Calculated properties

amorphous gallium zinc oxide with an atomic Ga:Zn ratio of 1:2, Zn atom (neighbours O at 1.95, 1.96 and 2.05 Å; H at 1.64 Å; nearest metal Zn at 2.65 Å; 1.64 Å from the defect) at an O vacancy holding two H (charge +2; as one H on metal and a hydroxyl; the missing O was bonded to 1 Ga and 3 Zn; nearest metals Zn at 1.7 Å, Zn at 2.0 Å, Zn at 2.9 Å, Ga at 3.0 Å and Zn at 3.1 Å) by r2SCAN (remark: such values missed their lab check; a learned potential made the glass; includes a lasting rearrangement of the glass) → quadrupole coupling C_Q of ⁶⁷Zn 15.3 MHz, field-gradient asymmetry η 0.77
In-Ga-Zn oxide (amorphous, 3:1:1 metal atomic ratio), Ga atom (neighbours O at 1.91, 1.96, 1.97, 1.98 and 2.18 Å; H at 1.76 Å; nearest metal Zn at 2.91 Å; 1.76 Å from the defect) at interstitial H (charge -1; as H on metal; nearest metals Ga at 1.8 Å, In at 1.9 Å, Zn at 3.0 Å, In at 3.4 Å and In at 3.4 Å) by LAK on r2SCAN geometries (remark: such values missed their lab check; a learned potential made the glass; usually not the lowest form at this charge) → quadrupole coupling C_Q of ⁷¹Ga 12.8 MHz, field-gradient asymmetry η 0.39
α-cristobalite SiO2(101) slab bearing 4.9 single silanols (≡Si-OH) per square nanometer of surface, band of the umbrella of CH3 bonded to Al (one mode per cell) at the reacting site after the step O-SiMe3* + AlMe2(OiPr) → O-AlMe(OiPr)* + SiMe4 (earlier: SiMe3(NMe2) binds at O-H and loses NMe2 as HNMe2), simulation cell of 1.6 nm² by r2SCAN+rVV10 (remark: such values missed their lab check in r2SCAN+rVV10; the product may have lower forms) → harmonic wavenumber 1224 cm-1, harmonic wavenumber with D in place of H 964 cm-1
gas-phase formation of SnClF and SiClF3 from SnCl2 and SiF4 via ligand exchange by ωB97M-V//ωB97X-D3(BJ) → Eckart tunneling factor at the highest transition state (100 °C) 1, Eckart tunneling factor at the highest transition state (200 °C) 1, Eckart tunneling factor at the highest transition state (300 °C) 1, Eckart tunneling factor at the highest transition state (400 °C) 1
zinc-blende AlAs, interstitial Mg (Mg_i) diffusion, path: the lowest for long-range travel, charge +2 by r2SCAN (remark: not checked against measurements) → migration barrier 1.07 eV, migration volume (positive if pressure raises the barrier) 3.2 Å³, slope of the migration barrier with tensile biaxial strain in the (001) plane -16 meV/%, slope of the migration barrier with tensile strain under uniaxial stress along [110] (minimum over orientations) -25 meV/%, slope of the migration barrier with tensile strain under uniaxial stress along [110] (maximum over orientations) 9 meV/%
ZB GaN containing 16.7% magnesium and 8.33% tantalum (cation basis), fully relaxed, single Ga36Mg8Ta4N48 SQS by HSE06 on r2SCAN+rVV10 geometries (remark: not checked against measurements) → highest filled level relative to the wurtzite phase's (aligned at the anions) 0.46 eV, lowest empty level relative to the wurtzite phase's (aligned at the anions) -0.51 eV
F_O in amorphous Ga-Zn oxide (Ga:Zn = 2:1), on a host O site, original nearest neighbours Ga (1.83 Å), Ga (1.84 Å) and Zn (2.02 Å) by HISS (remark: a learned potential made the glass; not checked against measurements; one site in one model) → reaction energy of filling the O vacancy (negative if favourable) (from ½F2, charge 0 when empty and +1 when filled, Fermi level at the conduction band minimum) -3.95 eV, reaction energy of filling the O vacancy (negative if favourable) (from ½F2, charge +2 when empty and +1 when filled, Fermi level at the conduction band minimum) -6.12 eV
single Ir atom adsorbed at a close-packed step of Nb(110) by transition-state theory on RPBE with PBEsol's prefactor (remark: the same calculation in r2SCAN+rVV10 missed its lab check on barriers; the adatom is metastable, as it's lower once it enters or rearranges the surface; the slab's magnetism may be an artefact; the prefactor is assumed, and may be tenfold off) → rate per path of descending the step by exchange (25 °C) 400 s⁻¹, rate per path of descending the step by exchange (100 °C) 32000 s⁻¹, rate per path of descending the step by exchange (250 °C) 4.7e+06 s⁻¹, rate per path of descending the step by exchange (400 °C) 7.4e+07 s⁻¹
In-Ga-Zn oxide (amorphous, 5:1:6 metal atomic ratio), In atom (bonded to 5 O at 2.04 to 2.25 Å), no defects, quench #5 by HSE06 on r2SCAN geometries (remark: such values missed their lab check, which had only other elements; a learned potential made the glass) → quadrupole coupling C_Q of ¹¹⁵In -135 MHz
Co in No. 194, cleavage along a (0001) plane doped with Ir at Co sites, Ir areal density 4.78 nm⁻², i.e. 1 per 4 in-plane primitive cells, uncharged cell, interlayer spacing 1.98 Å at the cut by RPBE on rescaled PBEsol geometries (remark: the same calculation in PBEsol missed its lab check) → change in the relaxed work of separation per Ir atom (its segregation energy from the crystal to the new surface, negative if it embrittles) -0.18 eV, relative change in the relaxed work of separation (from the pure crystal's) -3.5 %
amorphous Ga2O3 (a-Ga2O3), O atom (neighbours Ga at 1.78 Å (which has 4 O), Ga at 1.83 Å (5 O)), quenched, defect-free, sample ID 7, 1 eV broadening applied, energy calibrant: measured ZnO peak by r2SCAN with a full core hole (remark: such values missed their lab check; a learned potential made the glass) → onset of the O K-edge absorption (where the cross-section reaches 0.25 Mb) 532.07 eV, centroid of the O K-edge absorption (over 528 to 548 eV) 538.25 eV, peak energy of the O K-edge absorption (1st of 3 peaks) 534.6 eV, peak energy of the O K-edge absorption (2nd of 3 peaks) 536.6 eV, peak energy of the O K-edge absorption (3rd of 3 peaks) 540.7 eV
(0001) facet of LaF3, reaction La(tfac)2* + F* + Htfac(g) → La(tfac)3* + HF(g) (tfac = trifluoroacetylacetonate) at a top La atom (originally bonded to 9 F), cell area 1.33 nm² by rev-vdW-DF2//r2SCAN+rVV10 (remark: not checked against measurements; a state may be metastable) → reaction energy of the ligand's uptake 0.62 eV
zincite (ZnO), (Li_Zn + Si_Zn) complex, charge +1, Cs symmetry, local vibrational mode: the highest of 8 found about its light atoms, mainly a stretch of O-Si by r2SCAN (remark: its lab check passed, but had no case like this; further local modes may be missing) → harmonic wavenumber 872 cm-1, harmonic wavenumber (³⁰Si in place of ²⁸Si at the defect's Si) 859 cm-1, harmonic wavenumber (¹⁸O in place of ¹⁶O at an O 1.64 Å from the defect's Si) 850 cm-1
dissociation of adsorbed Ni(CH2CHCH2)2 into adsorbed Ni(CH2CHCH2)(CH2CHCH) and H on Ni/Si-terminated NiSi(111) with 7.8 preadsorbed Ni atoms per nm², A = 1.16 nm² by harmonic transition-state theory on rev-vdW-DF2 (remark: this method missed its lab check on clean surfaces' barriers; the barrier may be far too high, as the path may not begin at the reactant's lowest pose; a lower path, on which other bonds change too, may exist; may be too fast, as any rise to the separated fragments isn't counted) → log10 of the reaction probability per collision from the gas (300 °C) 0.0
A-La2O3, (Si_La + Sr_La) complex, charge 0, C1 but nearly Cs symmetry, local vibrational mode: the 2nd highest of 4 by r2SCAN (remark: its lab check passed, but had no case like this) → harmonic wavenumber 849 cm-1, harmonic wavenumber (³⁰Si in place of ²⁸Si at the defect's Si) 836 cm-1
monoclinic ZrO2(-111) hydroxylated to 4.5 bridged OH groups/nm², C atom (bonded to 3 H and C; C-C 1.53 Å; one of 2 alike) of intact adsorbed GaEt3, adsorbed at a surface density of 0.75 × 10¹⁴ per cm² by r2SCAN ΔSCF on r2SCAN+rVV10 geometries (remark: its lab check passed, but had no case like this; a bond of the surface opens) → core-level C 1s binding energy (from the vacuum level of the adsorbate-free surface, calibrated to one measured line) 289.04 eV
the aqueous cleavage of the Ge-Si bond of Ge(OH)2-Si on an edge of a ten-atom cage cut from silicon and capped with H, as on a (100) face, with Si elsewhere (a cluster model of SiGe) by HF, 3 further explicit waters, etchant at 1 mol/L, associative path by r2SCAN-D4/SMD//B3LYP-D4 (remark: this method missed its lab check; ωB97M-V's barriers for Ge and SiGe are far above those from measured etch rates) → Gibbs energy barrier at 25 °C (largest rise from the reactants or any minimum reached first) 120.8 kJ/mol, log10 of the Eyring rate per bond in s⁻¹ (25 °C, 1 mol/L of etchant) -8.4
amorphous InGaZnO4 (a-InGaZnO4), O atom (of those within 4 Å) whose 1s level changes most at an O vacancy (charge +2) by HSE06 ΔSCF on r2SCAN geometries (remark: not checked against measurements; a learned potential made the glass; without the cell's charged background, about 0.2 eV higher per unit of positive charge; some sites include a lasting rearrangement of the glass) → core-level O 1s binding-energy shift (relative to its element's mean in the defect-free film, mean over 71 sites) 0.38 eV, core-level O 1s binding-energy shift (relative to its element's mean in the defect-free film, lowest of 71 sites) -0.64 eV, core-level O 1s binding-energy shift (relative to its element's mean in the defect-free film, highest of 71 sites) 1.31 eV, core-level O 1s binding-energy shift (relative to its element's mean in the defect-free film, mean over the 5 sites where it's bonded to 2 In and 1 Ga) 0.15 eV
gaseous Si(OEt)3, name: triethoxosilicon by binary-encounter-Bethe (BEB) theory on G0W0 levels//ωB97X-D3(BJ) (remark: not checked against measurements) → electron-impact ionization rate coefficient (Maxwellian electrons, kT = 2 eV) 5.6e-16 m³/s, electron-impact ionization rate coefficient (Maxwellian electrons, kT = 3 eV) 4.5e-15 m³/s, electron-impact ionization rate coefficient (Maxwellian electrons, kT = 5 eV) 3e-14 m³/s, electron-impact ionization rate coefficient (Maxwellian electrons, kT = 10 eV) 1.7e-13 m³/s
the gas-phase ligand exchange WH2(O)F2 + BH3 → WH3(O)F + BH2F by transition-state theory with Eckart tunneling on CCSD(T)//ωB97X-D3(BJ) (remark: not checked against measurements; in ωB97M-V at 300 °C it's limited by collisions, so only an upper bound; overstated, as the saddle lies below the reactants; its basis overbinds saddles with such heavy atoms, so the barrier is probably too low) → log10 of the rate constant in cm³ molecule⁻¹ s⁻¹ (100 °C, high-pressure limit) -9.2, log10 of the rate constant in cm³ molecule⁻¹ s⁻¹ (200 °C, high-pressure limit) -9.2, log10 of the rate constant in cm³ molecule⁻¹ s⁻¹ (300 °C, high-pressure limit) -9.1, log10 of the rate constant in cm³ molecule⁻¹ s⁻¹ (400 °C, high-pressure limit) -9.1
Si0.5Ge0.5(100) with OH bonded to each dimer's Si and H bonded to its Ge, alternating from side to side along the dimer row, band of the Ge-H stretch of GeH bonded to Ge and two Si (one mode per cell) at the reacting site before the step O-H* + Hf(NMe2)4 → O-Hf(NMe2)3* + HNMe2, simulation cell of 1.2 nm² by r2SCAN+rVV10 (remark: not checked against measurements; one random arrangement of the alloy) → infrared intensity (per cell, field normal to the surface) 35 km/mol
Sc at the Mo/α-Al2O3 coincidence phase boundary, (110) plane of Mo against the Al-terminated (0001) plane of α-Al2O3, solute replacing the most open Mo atom, one per 0.77 nm², 11:4 surface-cell coincidence, 7.1° rotation, strain on Al2O3 2.4% and -3.9% by r2SCAN (remark: not checked against measurements; an idealized interface, with no sites tried inside the Al2O3; the cell's two interfaces act on each other across the thin layer) → segregation energy from a substitutional site in bulk Mo (negative if bound) -0.18 eV
interstitial oxygen near the interface between amorphous Al2O3 and monolayer MoS2, 0.4 Å into the monolayer MoS2 from interface 1, bonded to 1 S at charge 0, bonded to 2 Al + 1 H at charge -2 by HSE06+D3(BJ) (remark: one site in one model; one charge is only metastable; includes a wider rearrangement of the stack; the defect moves or rebonds away from this site; not converged with the cell's size; its depth differs with its charge; this method missed its lab check) → transition level above valence band of monolayer MoS2 (0/-1) 3.30 eV, transition level below conduction band of monolayer MoS2 (0/-1) -1.18 eV, transition level above valence band of amorphous Al2O3 (0/-1) 3.84 eV, transition level below conduction band of amorphous Al2O3 (0/-1) 1.60 eV, transition level above valence band of monolayer MoS2 (0/-2) 2.34 eV, transition level below conduction band of monolayer MoS2 (0/-2) -0.22 eV
GaP in No. 216, substitutional O on the P site at the P core of a Lomer dislocation, Burgers vector 1/2⟨110⟩, line along ⟨110⟩, glide plane (001), core structure: 5/7 ring, one defect per 15.4 Å of line by r2SCAN (remark: the crystal between the cell's cores is strongly sheared) → distance from O to its nearest atom (in the bulk, charge +1) 2.02 Å, Löwdin charge of O (in the bulk, charge +1) -0.67 e